First-principles data

- LuSi in Cmcm, interstitial Lu: RPBE + transition-state theory with r²SCAN vibrations (remark: the same calculation in r2SCAN missed its lab check on diffusion in compounds; its lowest form is Lu on Si's site plus Si interstitial) log₁₀ of the defect's own diffusivity parallel to b (cm²/s, not multiplied by defect concentration) at 300 °C -17.6
- Al8 Mo3 in C2/m, #12, native Mo interstitial (Mo_i), cell with β = 101°: RPBE + transition-state theory with r²SCAN vibrations (remark: the same calculation in r2SCAN missed its lab check on diffusion in compounds; its lowest form is Mo on Al's site plus Al interstitial; a lower path may exist) log₁₀ of the defect's own diffusivity parallel to b (cm²/s, not multiplied by defect concentration) at 300 °C -9.8
- Al3Ir in P63/mmc, Al on Ir's site paired with one Ir vacancy: RPBE + transition-state theory with r²SCAN vibrations (remark: the same calculation in r2SCAN missed its lab check on diffusion in compounds; its lowest form is Al vacancy plus 2 × Al on Ir's site; a lower path may exist; may depend on the cell's size; may not be converged with the cell's size; the crystal distorts easily, so it may depend on the cell; an unusually large prefactor, for which the harmonic approximation is untested) log10 of the defect diffusivity in the basal plane in cm²/s at 300 °C -29.2
- the Si adatom on Si-terminated C11b MoSi2(112), top atoms shifted to the lowest form found in the cut's own cell: r²SCAN + transition-state theory with r²SCAN vibrations (remark: this method missed its lab check on pure metals' adatoms; may depend on the cell's size; this form of the face wouldn't be stable in equilibrium) log10 of the defect diffusivity perpendicular to [11-1] in cm²/s at 300 °C -8.4